Simulation summary

compound & symmetry & theory & remark & ΔHf [eV/atom] \\
\hline
Sc7V2Te2 & Imm2 & r2SCAN & doubtful: it includes the strain energy of another functional's geometry & -0.4 \\